Computed values

## ordered Hf0.5Zr0.5O2 in Pc, No. 7, (W_Hf–H_i) defect complex, polar orthorhombic phase, Hf and Zr in alternate (001) planes, charge -1, spin 1, about C1 symmetry, nucleus: W with 1 H at 1.70 Å and 6 O at 2.05 to 2.20 Å, part of the defect and with the most spin
DFT-HSE06 results
remark: transition-metal guests' couplings missed their lab check; much of the isotropic part may be the PAW potential's error; the PAW potential made test molecules' isotropic parts too large; the orbital term is left out, and may be large; the isotropic part lacks core polarization; in a test radical the isotropic part was over 25% off the all-electron value
isotropic ¹⁸³W hyperfine coupling a: -157 MHz

## monoclinic HfO2, (W_Hf–Va_O) defect complex, charge +2, spin 1, on the O site with 3 Hf at a mean 2.08 Å, about C1 symmetry, nucleus: W with 6 O at 1.93 to 2.23 Å, part of the defect and with the most spin
DD-PBE0 on HSE06 geometries results
remark: transition-metal guests' couplings missed their lab check; much of the isotropic part may be the PAW potential's error; the PAW potential made test molecules' isotropic parts too large; the orbital term is left out, and may be large; the isotropic part lacks core polarization
isotropic ¹⁸³W hyperfine coupling a: -71.5 MHz